Computed values

the gas-phase dissociative electron attachment e⁻ + RuMeCl3 → RuMeCl2⁻ + Cl by B2GP-PLYP-D3(BJ)//ωB97X-D3(BJ) (remark: not checked against measurements; a ground state's spin is unsure) → thermodynamic threshold energy at 0 K 0.20 eV
the gas-phase dissociative electron attachment e⁻ + GeMeI → GeMe + I⁻ by PBE0-D3(BJ)//ωB97X-D3(BJ) (remark: not checked against measurements) → thermodynamic threshold energy at 0 K -0.02 eV
gas-phase dissociative ionization e⁻ + Pt(CO)2(NCMe) → Pt(CO)(NCMe) + CO⁺ + 2 e⁻, NCMe: acetonitrile by r²SCAN-D4//ωB97X-D3(BJ) (remark: not checked against measurements) → thermodynamic threshold energy at 0 K 14.74 eV
the gas-phase dissociative electron attachment e⁻ + V(OH)3 → V(OH)2⁻ + OH by ωB97M-V//ωB97X-D3(BJ) (remark: not checked against measurements; a ground state's spin is unsure; spin-contaminated) → thermodynamic threshold energy at 0 K 3.62 eV
reaction TiHF2(g) + e⁻ → TiHF(g) + F⁻(g) by r²SCAN-D4//ωB97X-D3(BJ) (remark: not checked against measurements) → thermodynamic threshold energy at 0 K 3.18 eV
gas-phase dissociative ionization e⁻ + iPrOH → (CH3)2COH + H⁺ + 2 e⁻, parent molecule: isopropanol by B2GP-PLYP-D3(BJ)//ωB97X-D3(BJ) (remark: this method's mean absolute error is over its lab check's limit) → thermodynamic threshold energy at 0 K 17.45 eV
the gas-phase dissociative electron attachment e⁻ + Si(OH)(OMe)3 → Si(OH)(OMe)2⁻ + OCH3 by ωB97M-V//ωB97X-D3(BJ) (remark: not checked against measurements) → thermodynamic threshold energy at 0 K 3.81 eV
gas-phase dissociative electron attachment e⁻ + SiPh → Si + Ph⁻ by CCSD(T)//ωB97X-D3(BJ) (remark: not checked against measurements) → thermodynamic threshold energy at 0 K 2.42 eV
the gas-phase dissociative ionization e⁻ + 1-C4H8 → CH2CHCH2CH2 + H⁺ + 2 e⁻, parent molecule: 1-butene by ωB97M-V//ωB97X-D3(BJ) → thermodynamic threshold energy at 0 K 17.75 eV
the gas-phase ion-pair formation e⁻ + GeO(OH)2 → GeO(OH)⁺ + OH⁻ + e⁻ by ωB97M-V//ωB97X-D3(BJ) (remark: not checked against measurements) → thermodynamic threshold energy at 0 K 11.51 eV
the gas-phase dissociative ionization e⁻ + BMeI2 → BI2⁺ + CH3 + 2 e⁻ by CCSD(T)//ωB97X-D3(BJ) (remark: not checked against measurements) → thermodynamic threshold energy at 0 K 11.10 eV
electron ionization of gaseous OH with loss of a neutral hydrogen atom to leave O⁺ + 2e⁻ by r²SCAN-D4//ωB97X-D3(BJ) (remark: not checked against measurements) → thermodynamic threshold energy at 0 K 18.12 eV
the gas-phase dissociative electron attachment e⁻ + C2HF → C2F⁻ + H, parent molecule: fluoroacetylene by ωB97M-V//ωB97X-D3(BJ) (remark: not checked against measurements) → thermodynamic threshold energy at 0 K 2.52 eV
the gas-phase dissociative electron attachment e⁻ + VMe3 → VMe2 + CH3⁻ by r²SCAN-D4//ωB97X-D3(BJ) (remark: not checked against measurements) → thermodynamic threshold energy at 0 K 2.37 eV
the gas-phase dissociative ionization e⁻ + SbCl2(OMe) → SbCl2 + OCH3⁺ (rearranged) + 2 e⁻ by r²SCAN-D4//ωB97X-D3(BJ) (remark: not checked against measurements) → thermodynamic threshold energy at 0 K 10.37 eV
gas-phase dissociative ionization e⁻ + GaMe2(OSiH3) → GaMe(OSiH3) + CH3⁺ + 2 e⁻ by CCSD(T)//ωB97X-D3(BJ) (remark: not checked against measurements) → thermodynamic threshold energy at 0 K 13.04 eV
gas-phase ion-pair formation e⁻ + GeMe2Br → GeMeBr⁺ + CH3⁻ + e⁻ by ωB97M-V//ωB97X-D3(BJ) (remark: not checked against measurements) → thermodynamic threshold energy at 0 K 10.28 eV
SnFBr2⁺ + Br + 2e⁻ channel in electron ionization of gaseous SnFBr3 by PBE0-D3(BJ)//ωB97X-D3(BJ) (remark: not checked against measurements) → thermodynamic threshold energy at 0 K 11.65 eV
electron-induced heterolytic cleavage GeF3Br → GeF2Br⁺ + F⁻ in the gas phase by B2GP-PLYP-D3(BJ)//ωB97X-D3(BJ) (remark: not checked against measurements) → thermodynamic threshold energy at 0 K 10.96 eV
gas-phase dissociative ionization e⁻ + Hf(NMe2)(OMe) → Hf(OMe)⁺ + NMe2 + 2 e⁻ by r²SCAN-D4//ωB97X-D3(BJ) (remark: not checked against measurements) → thermodynamic threshold energy at 0 K 9.68 eV
electron-impact ion-pair formation of Ir⁺ and O⁻ from gas-phase IrO by ωB97M-V//ωB97X-D3(BJ) (remark: not checked against measurements; a ground state's spin is unsure) → thermodynamic threshold energy at 0 K 11.94 eV
gas-phase ion-pair formation e⁻ + Ti(NMe2)2(OH) → Ti(NMe2)2⁺ + OH⁻ + e⁻ by r²SCAN-D4//ωB97X-D3(BJ) (remark: not checked against measurements) → thermodynamic threshold energy at 0 K 9.33 eV
process e⁻ + AlH(SiH3) → AlH⁻ + SiH3 (DEA, gas phase) by PBE0-D3(BJ)//ωB97X-D3(BJ) (remark: not checked against measurements) → thermodynamic threshold energy at 0 K 1.35 eV
SiO(OH)⁺ + F + 2e⁻ channel in electron ionization of gaseous SiOF(OH) by r²SCAN-D4//ωB97X-D3(BJ) (remark: not checked against measurements) → thermodynamic threshold energy at 0 K 15.44 eV
electron-attachment-induced fragmentation of vapor-phase TiO(OH) into Ti(OH)⁻ and neutral O by PBE0-D3(BJ)//ωB97X-D3(BJ) (remark: not checked against measurements) → thermodynamic threshold energy at 0 K 6.03 eV
electron-induced heterolytic cleavage MoOI2 → MoI2⁺ + O⁻ in the gas phase by PBE0-D3(BJ)//ωB97X-D3(BJ) (remark: not checked against measurements) → thermodynamic threshold energy at 0 K 13.11 eV
gas-phase DEA pathway from Zr(OH)4 to the fragment anion OH⁻ and its neutral counterpart Zr(OH)3 by ωB97M-V//ωB97X-D3(BJ) (remark: not checked against measurements) → thermodynamic threshold energy at 0 K 3.68 eV
appearance of Cl⁺ from gaseous SbFCl under electron impact (co-products: SbF + 2 e⁻) by B2GP-PLYP-D3(BJ)//ωB97X-D3(BJ) (remark: not checked against measurements) → thermodynamic threshold energy at 0 K 16.16 eV
gas-phase dissociative electron attachment e⁻ + InMe(hfac) → InMe⁻ + hfac, hfac: hexafluoroacetylacetonato by PBE0-D3(BJ)//ωB97X-D3(BJ) (remark: not checked against measurements) → thermodynamic threshold energy at 0 K 2.51 eV
electron-induced heterolytic cleavage PbS2 → PbS⁺ + S⁻ in the gas phase by B2GP-PLYP-D3(BJ)//ωB97X-D3(BJ) (remark: not checked against measurements) → thermodynamic threshold energy at 0 K 8.53 eV
the gas-phase dissociative ionization e⁻ + BCl2 → BCl⁺ + Cl + 2 e⁻ by CCSD(T)//ωB97X-D3(BJ) (remark: not checked against measurements) → thermodynamic threshold energy at 0 K 13.28 eV
gas-phase DEA channel Si(NH3) + e⁻ → Si⁻ + NH3 by ωB97M-V//ωB97X-D3(BJ) (remark: not checked against measurements) → thermodynamic threshold energy at 0 K -0.38 eV